First-principles data

* Ir-substituted Rh(110) (one host atom replaced in the top layer): rev-vdW-DF2 signed vertical distance of Ir above the clean slab's top atoms -0.04 Å, Ir displacement from the ideal lattice site 0.04 Å, d_min(Ir–Rh) 2.57 Å, Bader charge on Ir -0.15 e, maximum relaxation distance of any host atom 0.04 Å